With PBEsol on r2SCAN geometries, we obtain for the coherent twin interface on the (111) plane in cubic carbon (Fd-3m) (ε_⊥ = +3% (tension positive), energies as enthalpies at the resulting constant normal stress) (remark: not checked against measurements) a planar fault energy of 12.3 mJ/m².